formula, symmetry, functional, result
HfZr2Pd, "P4/mmm, #123", SevenNet-0 (machine-learned potential), enthalpy of formation -0.34 eV atom⁻¹
Rb2ZrF4Cl2, C2/m, r²SCAN, crystallographic density D_x 3.348 g/cm³; mean nearest-neighbor separation 2.312 Å; cell parameter along the b axis 6.305 Å; length of lattice vector c 5.204 Å; angle between the a and c axes of the conventional cell 93.78 deg; average Zr-site bond length (4 nearest neighbors) 1.997 Å